Crystal  Case  Theory  Remark  Result
the reaction CF3C(O)2CHC(CF3)O* → CHC(CF3)O* + CF3C(O)O* on Rh(100)  -  r2SCAN+rVV10//rev-vdW-DF2  not checked against measurements  surface reaction energy ΔE, each adsorbate in its own cell -0.89 eV
reaction Al(iPr-amd)(C2H5)* → Al(C2H5)* + iPr-amd* on Al/Cu-terminated θ-CuAl2(101)  iPr-amd: N,N'-diisopropylacetamidinate  optB88-vdW//rev-vdW-DF2  this method puts whole depositions too far uphill  surface reaction energy ΔE, each adsorbate in its own cell 0.48 eV
the reaction CHC(C)N* → CHCC* + N* on Co/Si-terminated CoSi2(110)  -  r2SCAN+rVV10//rev-vdW-DF2  not checked against measurements  surface reaction energy ΔE, each adsorbate in its own cell 0.73 eV
reaction Al(Me-amd)* → Al* + Me-amd* on Al-terminated NiAl(100)  Me-amd: N,N'-dimethylacetamidinate  rev-vdW-DF2  this method puts whole depositions too far uphill  surface reaction energy ΔE, each adsorbate in its own cell -0.40 eV
the reaction CCHCH2CHCCH2CH2CO* + O* → CCHCH2CHCCHCH2CO* + OH* on Pt(111)  -  r2SCAN+rVV10//rev-vdW-DF2  not checked against measurements  surface reaction energy ΔE, each adsorbate in its own cell 0.02 eV
otherwise clean Ge (001)-2×1 surface with −1.5% in-plane lattice strain  reaction BH2* → BH* + H* (decomposition of an adsorbed fragment; the group's H moves to a surface Ge atom that is three or more bonds from its site, and its B atom bonds to a surface Ge atom that is two bonds from its site) at the two atoms of one dimer (Ge-BH2 and Ge-H), 2.48 nm² simulation cell  HSE06-D3(BJ)//r2SCAN+rVV10  not checked against measurements; a state with two lone dangling bonds may have a lower, spin-polarized form; the surface rearranged as it relaxed  energy of the products relative to the reactants 0.58 eV
dissociation of adsorbed MoBr2 into adsorbed MoBr and Br on O-covered, Si-terminated tetragonal MoSi2(112) (12.1 O nm⁻²)  periodic surface cell of 1.24 square nanometres  rev-vdW-DF2  this method puts whole depositions too far uphill; the surface itself rearranges; a bond is so stretched that an adsorbate may be little more than its pieces; the layer rearranges into a higher form than its reference, and a lower one may exist; the layer has a lower arrangement that the search missed; may include a further rebuilding of the surface  surface reaction energy ΔE, each adsorbate in its own cell -0.28 eV
reaction Al(N(CH3)2)2(Me-amd)* → Al(N(CH3)2)(Me-amd)* + N(CH3)2* on Al-terminated Ni2Al3(10-11)  Me-amd: N,N'-dimethylacetamidinate  rev-vdW-DF2  this method puts whole depositions too far uphill  surface reaction energy ΔE, each adsorbate in its own cell -0.36 eV
La2Si2O7 (amorphous)  reaction Si-O + H2 → Si-H + H-O of one molecule with one Si-O bond, for a representative 1.61 Å bond between the Si under attack (bound to 4 O) and the leaving-group O (bound to 1 Si and 2 La, at 95° and 139° to the bond)  PBE0-D3(BJ) on r2SCAN+rVV10 geometries  the same calculation in r2SCAN+rVV10 missed its lab check on reaction energies; a learned potential made the glass; other bonds change too; the search is unsure in glasses with a metal; the attacked bond doesn't fully break  net reaction energy E_rxn (reference: molecule in vacuum and empty glass matrix, negative values favorable) 1.33 eV
Si0.5Ge0.5(100)(2×1) with one Cl per dimer atom  etch step H(g) → H (on its neighbour Si), with the surface's Ge-Si parted (the first reaction of H• near the Ge-Si dimer bond of (*Si)2(*SiCl)GeCl), near the site: one Si atom starts bonded to Cl at 2.04, Ge at 2.38, Ge at 2.39, Ge at 2.46 Å, 1.22 nm² cell  r2SCAN+rVV10  not checked against measurements; its electronic state is in doubt; one random arrangement of the alloy  ΔE from the separated reactants to the product -1.14 eV
BPSG oxide with atomic ratios B/Si = 3/14 and P/Si = 2/14 (simulation cell Si28B6P4O75)  reaction P=O + HCl → P(Cl)-OH of one molecule with one P=O bond, at an individual P=O group chosen for a low-lying transition state, bond distance 1.45 Å, target P bearing 4 O, the group's O linked to 1 P  PBE0-D3(BJ) on r2SCAN+rVV10 geometries  the same calculation in r2SCAN+rVV10 missed its lab check on reaction energies; the glass is a bond-switching model  net reaction energy E_rxn (reference: molecule in vacuum and empty glass matrix, negative values favorable) 0.36 eV
(110) surface of silicon with every outermost atom terminated by a single hydrogen atom  etch step (*Si)(*SiH)SiBr2 → the surface without it + SiBr2(g) (SiBr2 leaving; once the site has reacted with 1 HBr), lateral cell size: 1.25 nm²  r2SCAN+rVV10  this method missed its lab check on desorption  ΔE_rxn (to separated products) 1.21 eV; energy required to desorb the volatile reaction product 0.46 eV
x = 1.75 composition of a-SiOₓ modeled by Si40O70  reaction Si-O + HBr → Si-Br + H-O of one molecule with one Si-O bond, single representative bond, d(Si–O) = 1.63 Å, ∠Si–O–Si = 147°, attacked Si bonded to 3 O + 1 Si, leaving O to 2 Si  rev-vdW-DF2 on r2SCAN+rVV10 geometries  the same calculation in r2SCAN+rVV10 missed its lab check on reaction energies; the glass is a bond-switching model; the attacked bond doesn't fully break  net reaction energy E_rxn (reference: molecule in vacuum and empty glass matrix, negative values favorable) 1.14 eV
β-Si3N4(0001) (θ_F = 6.0 nm⁻², θ_NH = 6.0 nm⁻²)  etch step (*N)2SiF2 + Cl(g) → (*N)SiClF2 + *N• (Cl• breaking the Si-N back bond, from the Si side; once the site has reacted with 1 HF; the site also has a dative bond to *NH2), in-plane supercell area: 1.50 nm2  rev-vdW-DF2//r2SCAN+rVV10  not checked against measurements; other bonds change too; without the halogen atom's spin-orbit coupling  ΔE from the separated reactants to the product -0.83 eV; product energy relative to the isolated reactants, at the most favourable site found -0.85 eV
hydroxylated (101) surface of α-cristobalite SiO2 with 4.9 single silanol groups nm⁻²  etch step (*NH)(*O)2SiF + HF(g) + NH3(g) → (*O)2SiF2···*NH2 + NH3(g) (HF adding across the Si-N back bond, with NH3 as the proton's relay; NH in place of one of the site's O neighbours), in-plane supercell area: 1.63 nm2  ωB97M-V//r2SCAN+rVV10  not checked against measurements  overall reaction energy, separated reactants to separated products -0.51 eV; final-state energy before desorption, relative to the separated reactants -1.08 eV; energy of the desorbed gaseous product relative to its adsorbed state 0.57 eV
the reaction Al(CH3CH(CH2)CH3)2(Cp)* → Al(CH3CH(CH2)CH3)(Cp)* + CH3CH(CH2)CH3* on Al/Ru-terminated RuAl(110)  -  optB88-vdW//rev-vdW-DF2  this method puts whole depositions too far uphill; an adsorbate's ring lies on the surface, and has nearly left its metal  surface reaction energy ΔE, each adsorbate in its own cell -0.08 eV
scission of Zr(CH3O)(CH3)* into Zr(CH3)* and CH3O* on Al-terminated ZrAl3 (110) in the D0₂₃ (ZrAl3-type) structure  -  rev-vdW-DF2  this method puts whole depositions too far uphill  surface reaction energy ΔE, each adsorbate in its own cell 0.40 eV
HCOOH(ads) → CHOH(ads) + O(ads) on acetylacetonate-covered Ir(111) (3.1 ligands/nm²)  1.61 nm² cell, acac: acetylacetonate  rev-vdW-DF2  not checked against measurements; the layer rearranges into a lower form than its reference; the layer has a lower arrangement that the search missed; the search may have missed a lower arrangement of the layer  surface reaction energy ΔE, each adsorbate in its own cell 1.19 eV
Hf(NH3)I(a) → HfI(a) + NH3(a), HfN(100), Hf/N termination  -  optB88-vdW//rev-vdW-DF2  this method puts whole depositions too far uphill  surface reaction energy ΔE, each adsorbate in its own cell 0.07 eV
4H-SiC(11-20) that is otherwise covered with H  reaction C2H2(g) → C2H2* (addition to dangling bonds; one C atom bonds to each site) at two top atoms that face each other across a trough (bare Si and bare C), 1.07 nm² simulation cell  HSE06-D3(BJ)//r2SCAN+rVV10  not checked against measurements  ΔE_rxn from the separated reactants to the product -5.11 eV
conversion of adsorbed HCOOH to adsorbed CHOH plus adsorbed oxygen on Ru(10-15) covered beforehand by 2.2 TMM per nm²  1.35 nm² cell, tmm: trimethylenemethane  r2SCAN+rVV10//rev-vdW-DF2  not checked against measurements; the layer rearranges into a lower form than its reference; an adsorbed state may be short-lived; the layer has a lower arrangement that the search missed; the search may have missed a lower arrangement of the layer  surface reaction energy ΔE, each adsorbate in its own cell -0.69 eV
Ni(111) at a terrace loading of 1.2 Br/nm²  etch step *Ni + *Br → NiBr(g) (the Ni is an adatom, and takes Br from the terrace), in-plane supercell area: 0.83 nm2  r2SCAN+rVV10  not checked against measurements; the open-shell product is less sure  reaction energy including product desorption 3.69 eV; energy of the desorbed gaseous product relative to its adsorbed state 3.69 eV
*CH3CH(CH3)O → *CH3C(CH3)O + *H on the Si/Ti-terminated Ti5Si3(0001) facet  -  RPBE//rev-vdW-DF2  not checked against measurements; the program warned about an electronic state  surface reaction energy ΔE, each adsorbate in its own cell -0.42 eV
InN (10-10) surface, otherwise clean  reaction In(CH3)3(g) + NH2* → NH(In(CH3)2)* + CH4(g) (exchange with a surface group; the two bonds swap partners) at a surface In atom, H on an adjacent N, 1.61 nm² surface cell  r2SCAN+rVV10  not checked against measurements; other bonds change too; the surface rearranged as it relaxed  reaction energy ΔE, separated reactants → separated products -1.86 eV; product-complex energy relative to the separated reactants (products adsorbed, not yet desorbed) -2.13 eV; energy needed to release the adsorbed product into the gas phase 0.27 eV